Computed values

Si40C44H60 model of a-SiC:H at 42 at% H, reaction Si-Si + HCl → Si-Cl + H-Si of one molecule with one Si-Si bond, breaking one 2.4 Å bond picked to give a low-energy transition state, where the target Si bonds to 3 C and 1 Si and the outgoing Si to 3 C and 1 Si, making angles of 96°, 101° and 118° with the bond being broken by r2SCAN+rVV10 (remark: this method missed its lab check on reaction energies; the glass is a bond-switching model; other bonds change too) -> net reaction energy E_rxn (reference: molecule in vacuum and empty glass matrix, negative values favorable) -0.36 eV
vacuum-separated ZrO2 (011) slab containing 8 cation layers and constructed from the monoclinic structure (space group P21/c), 1 HCl adsorbed on each surface per 38 Å² cell by one-shot HSE06 on r2SCAN+rVV10 orbitals and geometries (remark: not checked against measurements) -> surface energy γ (mean of both faces, relative to the crystal and free HCl at 0 K) 0.40 J/m2, excess energy over the bulk monoclinic (P21/c) polymorph and free HCl molecules at 0 K 117.4 meV per cation, ΔE per adsorbed HCl with respect to the clean film (negative when adsorption is favored) -2.579 eV
SnH2(C2H4) → SnH(C2H4) + H (gas phase) by PBE0-D3(BJ)//ωB97X-D3(BJ) (remark: not checked against measurements) -> bond dissociation energy at 0 K 2.46 eV
Al substituting for Ru at the metastable form of the coincidence interface of RuAl(110) with O-terminated α-quartz SiO2(0001), 10:6 surface-cell coincidence at 0° rotation, SiO2 strained by 1.1% and -1%, one antisite atom per 1.26 nm² by RPBE (remark: the same calculation in r2SCAN missed its lab check; an idealized interface, with no sites tried inside the SiO2; the partner has distorted; the clean interface may be only metastable; the host has moments that may be an artifact; the interface was relaxed in a higher electronic state; the conductor would break within itself first; the fracture surfaces are metastable; the bare oxygen-rich face may have a lower form) -> Rice–Wang ΔW_sep per antisite atom (RuAl fracture surface, < 0 embrittling) 0.77 eV
monoclinic HfO2 (P21/c), Vac_O-Sn_Hf, O site in a shell of 3 Hf, mean radius 2.08 Å, charge states -1 and -2 with net moments of 1 μB and 0 μB respectively by DD-r2SCAN (remark: such values missed their lab check) -> vertical emission energy for radiative electron capture at charge state -1 0.19 eV, vertical excitation energy from the defect level to the CBM, initial charge state -2 1.74 eV
amorphous SiO2 with one OH group to six Si (modelled as Si36O75H6), reaction Si-O + H2 → Si-H + H-O of one molecule with one Si-O bond, at one 1.62 Å bond picked as typical, with the attacked Si bonded to 4 O, and the leaving O to 2 Si at an angle of 131° to the bond, at the transition state by r2SCAN+rVV10 (remark: the glass is a bond-switching model) -> imaginary frequency ω_i of the unstable mode in an otherwise rigid glass 996 cm-1, leaving-group distance d(Si–O_lg) at the attacked Si 1.82 angstrom, Si–H distance (attacked atom to the molecule's attacking atom) 1.63 angstrom, H(attacking)–H(transferred) distance 1.18 angstrom, distance d(O–H) between the leaving and transferred atoms 1.11 angstrom
elementary step c-(CH2CHCHCHCHCH)* → C6H6* + H* over Mo(111) by r2SCAN+rVV10//rev-vdW-DF2 (remark: not checked against measurements) -> ΔE_rxn (species adsorbed separately) -0.73 eV
gas-phase reaction Hf(OMe)3(OEt) → HfH(OMe)3 + MeCHO by transition-state theory on CCSD(T)//ωB97M-V (remark: not checked against measurements; the saddle lies below the separated products) -> decadic logarithm of k∞ in s⁻¹ at a temperature of 200 °C -10.5, decadic logarithm of k∞ in s⁻¹ at a temperature of 300 °C -6.3, decadic logarithm of k∞ in s⁻¹ at a temperature of 400 °C -3.3
antipolar orthorhombic ZrO2 (Pbca) with 3.12 cat.% Al, 3.12 cat.% Y and charge-compensating oxygen vacancies (1.56% of O sites), 0 GPa, Zr30AlYO63 quasirandom supercell, single configuration by r2SCAN+rVV10 -> effective coordination number of oxygen 3.4, mean bond length around O 2.136 angstrom
(Zn, Si)-codoped w-AlN with Zn on 8.33% and Si on 8.33% of cation sites, (0001) monodomain film, in-plane biaxial strain 0%, a single quasi-random Al40Zn4Si4N48 configuration by r2SCAN meta-GGA (remark: not checked against measurements) -> elastic stiffness coefficient c11 (Voigt notation) 395 GPa, elastic stiffness coefficient c12 (Voigt notation) 136 GPa, elastic stiffness coefficient c13 (Voigt notation) 105 GPa, elastic stiffness coefficient c33 (Voigt notation) 379 GPa, elastic stiffness coefficient c44 (Voigt notation) 117 GPa
amorphous In-Ga-Zn oxide (In:Ga:Zn = 1:1:4), Zn atom (neighbours O at 1.88, 1.89 and 1.93 Å; nearest metal Ga at 2.77 Å; 2.05 Å from the defect) at an O vacancy (charge +2; the missing O was bonded to 1 In and 3 Zn; nearest metals Zn at 1.9 Å, Zn at 2.1 Å, In at 2.2 Å, Zn at 2.5 Å and Zn at 3.6 Å) by HSE06 on r2SCAN geometries (remark: such values missed their lab check; a learned potential made the glass) -> ⁶⁷Zn C_Q 52.7 MHz, electric-field-gradient (EFG) asymmetry η 0.23
WO3 (P21/c), F_i by DD-RSH-CAM (remark: a lower state may be missing; a charge may not be stable; this method missed its lab check) -> charge-state transition level (2+/+) referenced to the VBM 2.29 eV, charge-state transition level (2+/+) under the CBM 1.58 eV